Computed values

PdTaNbS6 (Cm) by r2SCAN+D3(BJ) -> a-axis length 11.81 Å, b lattice parameter 3.274 Å, length of lattice vector c 9.944 Å, mass density 5.480 g/cm³, mean NN distance 2.398 Å, cell angle beta (conventional cell) 115.5 deg
Cu3Sn (P63/mmc), Co substituting for Cu, 5.56% Co by DFT (LDA) -> N(E) within ~0.4 eV of EF 0.360 states/eV per atom
monoclinic TiTa₄VC₄ (C2/m) by DFT (PBEsol) -> a-axis length 14.60 Å, b lattice parameter 3.086 Å, length of lattice vector c 5.345 Å, cell angle beta (conventional cell) 97.00 deg
2H-SiC, substitutional phosphorus on the silicon site, x_P = 4.17% by DFT (LDA) (remark: doubtful) -> total spin moment per cell 0.016 μB, max. atomic spin moment ms 0.001 μB
cubic HfMo₂ (Fd3̄m), neutral vacant molybdenum site, 24-atom supercell, Hf-rich conditions by SevenNet-l3i5 (machine-learned potential) -> E_f 1.67 eV
triclinic RbKAs₂F₁₂ (P1̄), substitutional antimony on the arsenic site, 1 out of 4 by PBE0@PBE -> theoretical largest energy gap near the Fermi level 8.377 eV, theoretical occupied-unoccupied gap 8.377 eV
trigonal GeSi₂ (P3̄m1), -1.2% biaxial epitaxial strain on (0001), i.e. {111} referred to the cubic parent cell by DFT (PBEsol) -> a-axis length 3.854 Å, length of lattice vector c 9.584 Å
lonsdaleite (C) (P63/mmc), (0001) surface, 8.3 Å film, hydrogen-capped by PET-OMat-S (machine-learned potential) -> excess energy per unit surface area vs. the bulk and free H₂ molecules -1.127 J m-2